Simulation summary

B3LYP-D4/C-PCM with no outer waters gives aqueous [MoO2(PO4)(OH)(H2O)]²⁻ (distorted octahedral, singlet, ligand bound by 2 phosphoryl O; ligand, in any protonation state: phosphate) a highest harmonic wavenumber of 3810 cm-1.
B3LYP-D4/C-PCM with no outer waters predicts that aqueous [Ni(HO2)2(H2O)4] (octahedral, triplet, ligand bound by 2 O, protonated at O ×2; ligand, in any protonation state: peroxide) has a highest harmonic wavenumber of 3828 cm-1.
B3LYP-D4/C-PCM with no outer waters gives [TiOCl₃(H₂O)₂]⁻ dissolved in water (distorted octahedron, spin multiplicity 1) a highest harmonic wavenumber of 3840 cm-1.
B3LYP-D4/C-PCM with no outer waters predicts that Fe(NH₂O)(H₂O)₅²⁺ (aq) (octahedral, sextet, ligand bound by 1 O on N; ligand, in any protonation state: hydroxylamine) (remark: a ligand is largely a radical, so the oxidation state is only formal) has a highest harmonic wavenumber of 3833 cm-1.